* Nb₂VSn [Ama2]: PBE energy of mixing from V3Sn and Nb3Sn in the Pm-3n structure 30.23 meV/atom